Calculated properties

Task: estimate the r²SCAN+rVV10 result for C$_6$H$_6$N$_4$O$_3$Pb (P2$_1$/c).
Answer: E above hull 230 meV atom⁻¹, energy of cohesion 4.87 eV atom⁻¹, density 3.19 g/cc and ΔE$_f$ with SOC -0.298 eV atom⁻¹

Q: What does r2SCAN give for SrCaOTe (P4/nmm)?
A: The m$_e$* (∥ ab) is 0.25 m₀ and the electron effective mass m$_e$* along the c direction is 1.4 m₀.

Task: estimate the r²SCAN+rVV10 result for C$_{11}$H$_8$Cl$_2$CuN$_2$O (P-1).
Answer: carbon 2p occupation number per atom 2.7, band center ε_2p − E$_{VBM}$ of occupied C states -5.60 eV, oxygen 2p occupation number per atom 4.5, band center ε_2p − E$_{VBM}$ of occupied O states -4.11 eV, chlorine 3p occupation number per atom 5.6 and band center ε_3p − E$_{VBM}$ of occupied Cl states -1.80 eV

Q: What does r2SCAN give for Y2UAs3 (I4/mmm)?
A: The mean Bader basin volume V$_{Bader}$ of Y is 15.8 Å3, the mean Bader basin volume V$_{Bader}$ of U is 22.0 Å3 and the mean Bader basin volume V$_{Bader}$ of As is 32.0 Å3.

Task: estimate the r²SCAN+rVV10 result for C$_{13}$H$_{17}$BCl$_2$N$_2$ (Cc).
Answer: electron DOS mass m$_{de}$ 7.2 m₀, effective conduction band density of states (300 K) 4.9e+20 per cm³, spacing of the two lowest CBs 0.00 eV, hole effective mass 8.8 m₀, valence-band density-of-states effective mass 9.0 m₀ and effective density of states at the valence band edge at 300 K 6.7e+20 per cm³

Q: What does r²SCAN+rVV10 give for KSb$_5$S$_8$ (Pc)?
A: The electron DOS mass m$_{de}$ is 1.9 m₀, the effective conduction band density of states (300 K) is 6.5e+19 per cm³, the spacing of the two lowest CBs is 0.00 eV, the hole effective mass is 5.0 m₀, the valence-band density-of-states effective mass is 6.2 m₀ and the effective density of states at the valence band edge at 300 K is 3.9e+20 per cm³.

Q: What does r2SCAN give for CrPd$_9$Sb$_2$ (P4/mmm)?
A: The DOS(E$_F$) is 0.53 per eV per atom.

Q: What does r2SCAN give for Co$_2$Ir (Cm)?
A: The cell volume per atom is 12.2 Å3/atom.